First-principles data

Formula	Space group	Theory	Pt–Sn nearest-neighbor distance [angstrom]	Pt–Pt nearest-neighbor distance [angstrom]	Pt–Bi nearest-neighbor distance [angstrom]
Pt3SnBi2 intermetallic	Cmcm	r²SCAN	2.74	2.77	2.85